La3YSb4 (Cmmm), neutral O interstitial defect, 32-atom cell / WC / density of states within about 0.4 eV of the Fermi level 0.194 states/eV per atom
Hf2TiNbN4 (I-4m2) / r²SCAN / density of states within about 0.4 eV of the Fermi level 0.419 states/eV per atom
CaBi2SnO6 (R3), Ga at the Sn position, 1 in 4 / GGA-PBEsol / net spin moment of the cell 1 μB / largest spin moment on one atom 0.054 μB
Ag4Cl3Br (I-42m), Te substituting for Cl (site 2 of 2), 1 in 12 / r²SCAN+D3(BJ)-ATM (remark: doubtful: it includes the strain energy of another functional's geometry) / substitution energy 1.80 eV
InGa5Bi6 (C2/m) / r²SCAN / volume 26.5 Å³/atom
Hf2Se3 (P21/m) / PET-MAD-S 1.6 (machine-learned potential) / lowest optical phonon at the zone centre (negative if imaginary) 63.56 cm⁻¹
InGaP2 (R-3m), Hg at the In position, 1 in 8 / B3PW91 / computed widest gap near the Fermi level 0.201 eV / computed gap between filled and empty levels 0.000 eV [experiment: undoped InGaP2 (phase not stated): band gap 1.8 eV]
Pt2Sn5 (R-3m), (10-11) surface plane, 11.7 Å film / optB86b-vdW / work function 4.32 eV
PdSe2 (Pa-3), Re at the Pd position, 1 in 8 / GGA-PBEsol / density of states within about 0.4 eV of the Fermi level 0.554 states/eV per atom
Heusler TiCo2Al, Ge at the Al position, 1 in 8 / r²SCAN / lattice constant a 5.800 Å / mean distance from the doped site to its 8 nearest neighbours 2.511 Å / change in volume per atom 0.066 %
Sc3C2Sb (P6_3/mmc), Hf at the Sc position (3-fold site), 1 in 18 / r²SCAN (remark: doubtful: the cells may differ in a second way, such as a distortion that only some of them made, so their differences needn't come from the stated change) / density of states within about 0.4 eV of the Fermi level 0.358 states/eV per atom
Zr3Ta5C8 (Cm), neutral Ta vacancy (site 2 of 5), 48-atom cell / r²SCAN+D3(BJ)-ATM+SOC / density of states within about 0.4 eV of the Fermi level 0.236 states/eV per atom
Ag2Al (P-62m) / HSE12s / density of states within about 0.4 eV of the Fermi level 0.240 states/eV per atom
Lu2O3 (R-3c), (0001) surface plane, 4.9 Å film / HSE / computed band gap 3.08 eV [experiment: bulk Lu2O3 (Ia-3): band gap 5.5 eV]
SrLa4Pt4 (I4/m), (1 0 0) surface plane, 9.5 Å film / HSE / work function 2.91 eV
HfTiMo2N4 (C2/m), (0 1 0) surface plane, 7.2 Å film / HISS / work function 3.16 eV
BaPt (P6_3/mmc), (11-20) surface plane, 12.5 Å film / GGA-PBEsol / surface energy 0.74 J/m2
Mo4ReS9Te (Cm), two-dimensional structure, 2 layers / DFT-LDA (remark: doubtful) / work function 4.10 eV
RbLiO (Pnma), (0 1 0) surface plane, 8.7 Å film / EV93 / ionization potential 2.27 eV
Mg2Zn3S4Te (Cm), neutral Cu interstitial defect, 30-atom cell, from the pure elements / N12 (remark: doubtful: it includes the strain energy of another functional's geometry) / formation energy 1.50 eV
AgCu3 (R-3m), Li substituting for Ag, 12.5% Li / DFT-LDA / density of states within about 0.4 eV of the Fermi level 0.267 states/eV per atom
Li3TaNb2Co3Al3 (Imm2) / PET-OMat-S+D3(BJ) (machine-learned potential) / volume 12.7 Å³/atom
Sr2Ti2O5 (P4/mmm), neutral Sr vacancy (8-fold site), 36-atom cell / r²SCAN / mean outward shift of the defect site's first shell of neighbours 0.073 Å / largest shift of a host atom 0.074 Å
Nb2GaC MAX phase (P6_3/mmc) / HSE12s / density of states within about 0.4 eV of the Fermi level 0.339 states/eV per atom
Fe8Co (I4/mmm) / GGA-PBEsol / transverse speed of sound in a polycrystal 3.434 km/s / elastic Debye temperature 514.2 K
NaLaHf2O6 (Imm2), Nb substituting for Hf, 1 in 8 / r²SCAN+D3(BJ)-ATM / net spin moment of the cell 1 μB / largest spin moment on one atom 0.466 μB
BaSrIn2P2 (Imma) / PET-MAD-S 1.6 (machine-learned potential) / volume 31.3 Å³/atom
CaAu2Al (Pnma), (1 0 0) surface plane, 7.5 Å film / r²SCAN / work function 4.18 eV
Bi2Si3O9 (P6_3/m) / HSE / computed widest gap near the Fermi level 5.264 eV / computed gap between filled and empty levels 5.264 eV
Nb3W (R-3m), (0001) surface, 4.6 Å film / r²SCAN / density of states within about 0.2 eV of the Fermi level 1.052 states/eV per atom
MgRh2Si (Fm-3m), (1 1 0) surface plane, 8.4 Å film / r²SCAN / mean distance to the nearest neighbour 2.510 Å / distance between the film's outermost nuclei 7.219 Å / shortest distance between two atoms 2.461 Å
YMn2GeSi (I4mm), (1 0 0) surface plane, 7.7 Å film / DFT-LDA (remark: doubtful: it includes the strain energy of another functional's geometry) / surface energy 2.29 J/m2